Computed values

B₂H₆ adsorbed on the clean Co(0001) surface, coverage 1.19 per nm², reacted: split into B2H5 (on Co) and H (on Co), 2 B-H bonds opened by r²SCAN+rVV10 → shortest bond from adsorbate B to surface Co 2.10 Å, shortest bond from adsorbate H to surface Co 1.70 Å